Computed values

compound & case & functional & remark & result \\
\hline
amorphous ternary oxide containing gallium and zinc in a mole ratio of 1 to 1 & Ga atom (bonded to 4 O; 2.09 Å from the defect) at an O vacancy holding one H (charge +1; as H on metal; the missing O was bonded to 2 Ga and 1 Zn; nearest metals Zn at 1.9 Å, Ga at 2.1 Å, Ga at 2.2 Å, Ga at 3.2 Å and Zn at 3.2 Å) & HSE06 on r²SCAN geometries & such values missed their lab check; a learned potential made the glass & C_Q(⁷¹Ga) 25.3 MHz \\
H interstitial in amorphous InGaZnO$_{4}$ (cooling rate 3 K/ps) & - & DD-PBE0 & a learned potential made the glass; not checked against measurements & site-to-site spread (1σ) in the (+1/-1) defect level with only the hydride included in charge state -1 0.15 eV \\
amorphous Al2O3 with 7.2 OH per nm² & MoF6 adsorbed on a full inhibitor layer of acetic acid (bound by AcOH + OH* → C2H3O2* + H2O; 5.4 per nm²), less one molecule per cell,, 1.11 nm² cell & r²SCAN+rVV10 & one patch of a glass that a learned potential made; the reference layer relaxed to a lower form; the slab has a lower form & closest F···Al contact, F of the molecule to Al of the surface 2.97 Å; precursor Mo height relative to the top of the undisturbed layer (highest heavy atom) -1.5 Å; Bader charge of the adsorbate -0.08 e \\
O vacancy near the interface of SiO$_{2}$ on Si$_{0.75}$Ge$_{0.25}$(001) strained to Si & 2.0 Å into the amorphous SiO2 from interface 1, total charge 0, reaction: Si-Si + H2 → Si-H + H-Si & HSE & one path at one site in one model; may include a change elsewhere in the stack; not checked against measurements & reverse energy barrier 2.48 eV \\